When the reaction Rh(C2H4)2(Cp)* + O* → Rh(cyclo[CCHCHCHCH])(C2H4)2* + OH* on Rh(111) is calculated with rev-vdW-DF2, the breaking C-H bond distance at the TS is 1.43 Å, the r(H···O) of the newly forming bond in the transition structure is 1.23 Å, the magnitude of the imaginary vibrational wavenumber at the saddle point, slab kept rigid is 1463 cm^-1, the net Bader charge of the adsorbate at the transition state is -0.60 e and the zero-point vibrational energy correction to the forward reaction barrier is -0.15 eV.
We ran rev-vdW-DF2 on the reaction TiCpCl3* → Ti(cyclo[CCHCHCHCH])Cl3* + H* on Si-terminated C54-TiSi2(111) and found that its breaking C-H bond distance at the TS is 1.39 Å, its magnitude of the imaginary vibrational wavenumber at the saddle point, slab kept rigid is 1073 cm^-1, its net Bader charge of the adsorbate at the transition state is -0.91 e and its zero-point vibrational energy correction to the forward reaction barrier is -0.21 eV.
When the reaction cyclo[C(C(C)(CH3))CCC(CH2)CHCH]* → cyclo[C(C(C)(CH3))CCC(CH)CHCH]* + H* on Ru(0001) is calculated with rev-vdW-DF2, the breaking C-H bond distance at the TS is 1.70 Å, the magnitude of the imaginary vibrational wavenumber at the saddle point, slab kept rigid is 840 cm^-1, the net Bader charge of the adsorbate at the transition state is -1.27 e and the zero-point vibrational energy correction to the forward reaction barrier is -0.17 eV.
We ran rev-vdW-DF2 on the reaction Me-amd* → CH3NC(CH3)NCH2* + H* on Ir(111) (Me-amd: N,N'-dimethylacetamidinate) and found that its breaking C-H bond distance at the TS is 1.41 Å, its magnitude of the imaginary vibrational wavenumber at the saddle point, slab kept rigid is 696 cm^-1, its net Bader charge of the adsorbate at the transition state is -0.17 e and its zero-point vibrational energy correction to the forward reaction barrier is -0.15 eV.
When the reaction between adsorbed acetylacetonate and adsorbed atomic oxygen forming CH₃C(O)CHC(CH₂)O* and OH* on Mo(111) (acac: acetylacetonate) is calculated with rev-vdW-DF2, the breaking C-H bond distance at the TS is 1.47 Å, the r(H···O) of the newly forming bond in the transition structure is 1.31 Å, the magnitude of the imaginary vibrational wavenumber at the saddle point, slab kept rigid is 1479 cm^-1, the net Bader charge of the adsorbate at the transition state is -2.56 e and the zero-point vibrational energy correction to the forward reaction barrier is -0.17 eV.
When the CH₃CH(O)CH₂NCH* → CH₃CH(O)CH₂NC* + H* step on the Ni-terminated δ-Ni₂Si(100) slab (axes b < a < c) is calculated with rev-vdW-DF2, the breaking C-H bond distance at the TS is 1.56 Å, the magnitude of the imaginary vibrational wavenumber at the saddle point, slab kept rigid is 640 cm^-1, the net Bader charge of the adsorbate at the transition state is -1.43 e and the zero-point vibrational energy correction to the forward reaction barrier is -0.17 eV.
We ran rev-vdW-DF2 on the bond scission of adsorbed CH₃NH that gives CH₂NH* and H* on copper (111) and found that its breaking C-H bond distance at the TS is 1.58 Å, its magnitude of the imaginary vibrational wavenumber at the saddle point, slab kept rigid is 944 cm^-1, its net Bader charge of the adsorbate at the transition state is -0.37 e and its zero-point vibrational energy correction to the forward reaction barrier is -0.18 eV.
We ran rev-vdW-DF2 on the decomposition of chemisorbed or physisorbed CH₃C(CH₂)CH₃ to surface-bound CH₃C(CH₂)CH₂ and H on Al/Sc-terminated Al₃Sc(111) and found that its breaking C-H bond distance at the TS is 1.52 Å, its magnitude of the imaginary vibrational wavenumber at the saddle point, slab kept rigid is 957 cm^-1, its net Bader charge of the adsorbate at the transition state is -1.08 e and its zero-point vibrational energy correction to the forward reaction barrier is -0.17 eV.
When the decomposition of chemisorbed or physisorbed CH₃C(O)CHCCH₂ to surface-bound CH₃C(O)CHCCH and H on Al/Ir-terminated IrAl(110) is calculated with rev-vdW-DF2, the breaking C-H bond distance at the TS is 1.49 Å, the magnitude of the imaginary vibrational wavenumber at the saddle point, slab kept rigid is 821 cm^-1, the net Bader charge of the adsorbate at the transition state is -1.32 e and the zero-point vibrational energy correction to the forward reaction barrier is -0.14 eV.